Computed values

| crystal | symmetry | system | method | result |
|---|---|---|---|---|
| Zr2PdNiCu2In2 | P-4m2 | copper-site cobalt (site 2 of 2), 1-in-8 replacement | DFT (PBEsol) | electronic density of states near the Fermi level (within about 0.4 eV) 0.466 states/eV per atom; spin polarisation in the vicinity of the Fermi level -1.86 %; net μ_spin per cell 1.484 Bohr magnetons; maximum atom-resolved spin moment 1.216 Bohr magnetons |
| HfTi4C2N3 | C2/m | neutral nitrogen vacancy defect (next to 1 Hf and 5 Ti), supercell size: 30 atoms | rev-vdW-DF2 | electronic density of states near the Fermi level (within about 0.4 eV) 0.338 states/eV per atom |